The (11$\bar{2}$0) surface plane of PbSnO$_{3}$ (R$\bar{3}$c) (5.8 Å film) was studied in DFT (r2SCAN), where its electron affinity χ equals 1.56 eV.
Within DFT (PBEsol), the (11$\bar{2}$0) surface plane of RbNbCl$_{6}$ (R$\bar{3}$) (14.1 Å film) is found to have an electron affinity χ of 5.30 eV.
Within DFT (r2SCAN), the (100) surface plane of Ga$_{5}$NAs$_{4}$ (Imm2) (7.7 Å film) is found to have an electron affinity χ of 3.85 eV.
Within HISS, a 2D sheet of In$_{4}$Ga$_{2}$Te$_{3}$Se$_{3}$ (Cm) (1 layer) (remark: doubtful) is found to have an electron affinity χ of 3.86 eV.